Q: What does rVV10 give for Al substituting for Sn in tetragonal perovskite SnTiO3 [P4mm] (10% Al)?
A: The lattice constant a is 3.851 Å, the lattice constant c is 4.602 Å, the mean distance from the doped site to its 4 nearest neighbours is 1.818 Å and the change in volume per atom is -0.376 %.

Q: What does DFT-r2SCAN give for Sn2CoRhBa [P4/nmm, #129]?
A: The lattice constant a is 4.591 Å, the lattice constant c is 10.61 Å, the density is 7.971 g/cm³, the mean distance to the nearest neighbour is 2.813 Å and the mean distance from Ba to its 18 nearest neighbours is 3.559 Å.

Q: What does DFT-r2SCAN give for In5PdZr [P4/mmm, #123]?
A: The lattice constant a is 4.642 Å and the lattice constant c is 7.201 Å.

Task: estimate the DFT-r2SCAN result for GaCuAu2Sc4 [R-3m, #166].
Answer: lattice constant a 4.729 Å and lattice constant c 23.18 Å

Task: estimate the DFT-r2SCAN result for a F-for-O substitution (FO) (site 2 of 2) in Zr2BiLiO6 [R3, #146] (with 8.33% fluorine).
Answer: lattice constant a 5.653 Å, lattice constant c 14.23 Å, mean distance from the doped site to its 4 nearest neighbours 2.481 Å and change in volume per atom -0.498 %

Task: estimate the DFT-r2SCAN result for a Bi-for-As substitution (BiAs) in HfBaAs2O8 [P-3, #147] (1-in-6 replacement).
Answer: lattice constant a 5.386 Å, lattice constant c 7.626 Å, mean distance from the doped site to its 4 nearest neighbours 1.990 Å and change in volume per atom 3.325 %

Q: What does DFT-r2SCAN give for a P-for-Si substitution (PSi) (site 7 of 10) in SnGe3Si10 [R3m, #160] (1-in-30 replacement)?
A: The lattice constant a is 3.932 Å, the lattice constant c is 67.30 Å, the mean distance from the doped site to its 4 nearest neighbours is 2.365 Å and the change in volume per atom is -0.486 %.

Task: estimate the DFT-r2SCAN result for Hf substituting for Zr in ZrNi2Si2 [I4/mmm] (1 in 5).
Answer: lattice constant a 3.745 Å, lattice constant c 9.636 Å, mean distance from the doped site to its 16 nearest neighbours 2.968 Å and change in volume per atom -0.318 %